First-principles data

amorphous HfO2 with 6.7 OH per nm², O atom (in C4H10O3P; bonded to P; accepting 2 H bonds from O) of reacted BuPO3H2 (split into C4H10O3P (on Hf) and H (on O)), coverage 0.42 per nm² / r2SCAN+rVV10 (remark: one small patch, and a learned potential made the glass; other products may be lower) / r(O-P): 1.52 Å / min. accepted H-bond length (H···A, donor O): 1.60 Å / height above the topmost non-hydrogen atom of the adsorbate-free surface: -0.4 Å